Calculations on orthorhombic intermetallic HfAu3 (Pmmn, No. 59) ((010) top surface, current in that plane and perpendicular to [100], single crystal with fully diffuse surfaces, with the a axis shorter than b) with r²SCAN + a Boltzmann size-effect model (remark: not checked against measurements; its bulk resistivity comes from a calculation that missed its lab check) yield a line resistivity at 295 K (5 nm CD, aspect ratio 1) of 76.6 μΩ cm, a line resistivity at 295 K (10 nm CD, aspect ratio 1) of 55.3 μΩ cm and a line resistivity at 295 K (20 nm CD, aspect ratio 1) of 44.5 μΩ cm.

Calculations on orthorhombic tantalum boride Ta3B4 (Immm, No. 71) ((011) top surface, current in that plane and perpendicular to [100], single crystal with fully diffuse surfaces) with r²SCAN + a Boltzmann size-effect model (remark: not checked against measurements; its bulk resistivity comes from a calculation that missed its lab check) yield a line resistivity at 295 K (5 nm CD, aspect ratio 1) of 35.8 μΩ cm, a line resistivity at 295 K (10 nm CD, aspect ratio 1) of 23.3 μΩ cm and a line resistivity at 295 K (20 nm CD, aspect ratio 1) of 17.0 μΩ cm.

Calculations on orthorhombic yttrium cobalt germanide YCoGe2 (Cmcm, No. 63) ((010) top surface, current in that plane and perpendicular to [001], single crystal with fully diffuse surfaces) with r²SCAN + a Boltzmann size-effect model (remark: not checked against measurements; its bulk resistivity comes from a calculation that missed its lab check) yield a line resistivity at 295 K (5 nm CD, aspect ratio 1) of 39.0 μΩ cm, a line resistivity at 295 K (10 nm CD, aspect ratio 1) of 27.5 μΩ cm and a line resistivity at 295 K (20 nm CD, aspect ratio 1) of 22.0 μΩ cm.

Calculations on C14 YOs2 (P63/mmc) ((0001) top surface, current in that plane and perpendicular to [11-20], single crystal with fully diffuse surfaces) with PBEsol + a Boltzmann size-effect model (remark: not checked against measurements; its bulk resistivity comes from a calculation that missed its lab check; the phonons aren't converged; the lattice has imaginary phonons at 295 K in one or more functionals; the mean free path is too short for Boltzmann transport to be reliable) yield a line resistivity at 295 K (5 nm CD, aspect ratio 1) of 110 μΩ cm, a line resistivity at 295 K (10 nm CD, aspect ratio 1) of 97.5 μΩ cm and a line resistivity at 295 K (20 nm CD, aspect ratio 1) of 91.8 μΩ cm.

Calculations on WPt2 (Immm) ((011) top surface, current in that plane and perpendicular to [100], single crystal with fully diffuse surfaces) with r²SCAN + a Boltzmann size-effect model (remark: not checked against measurements; its bulk resistivity comes from a calculation that missed its lab check) yield a line resistivity at 295 K (5 nm CD, aspect ratio 1) of 78.1 μΩ cm, a line resistivity at 295 K (10 nm CD, aspect ratio 1) of 56.0 μΩ cm and a line resistivity at 295 K (20 nm CD, aspect ratio 1) of 44.9 μΩ cm.